{"formula": "reaction MoCp(CO)2(NO)* → Mo(CO)2(NO)* + (Cp)* on Mo(321) precovered with 10.8 H per nm²", "case": "1.67 nm² surface supercell", "xc": "RPBE//rev-vdW-DF2", "remark": "the barrier may be far too high, as the path may not begin at the reactant's lowest pose; only an estimate, as no saddle converged; the clean surface's value is doubtful", "change in transition-state energy from the clean surface, with both energies relative to the gas [eV]": 3.11}
{"formula": "reaction Rh(EtCp)(cod)* → Rh(cyclo[CH2CH2CHCHCH2CHCHCH])(EtCp)* + H* on Rh(111) precovered with 5.7 NH per nm²", "case": "1.57 nm² cell, cod: 1,5-cyclooctadiene", "xc": "RPBE//rev-vdW-DF2", "remark": "it binds differently on the clean surface", "change in transition-state energy from the clean surface, with both energies relative to the gas [eV]": 1.26}
{"formula": "HCOOH* decomposition into HCO* and OH* on the Ru(10-15) surface carrying 1.8 acac groups per nm²", "case": "1.69 nm² cell, acac: acetylacetonate", "xc": "optB88-vdW//rev-vdW-DF2", "remark": "the same calculation in rev-vdW-DF2 missed its lab check on clean surfaces' barriers; the clean surface's value is doubtful; the clean surface's cell may differ in width", "change in transition-state energy from the clean surface, with both energies relative to the gas [eV]": -0.15}
{"formula": "reaction Ir(CH2CHCHCH2)(Cp)* + O* → Ir(CH2CHCCH2)(Cp)* + OH* on Ir(211) precovered with 7.7 O per nm²", "case": "1.82 nm² surface supercell", "xc": "RPBE//rev-vdW-DF2", "remark": "the clean surface's cell may differ in width", "change in transition-state energy from the clean surface, with both energies relative to the gas [eV]": 3.39}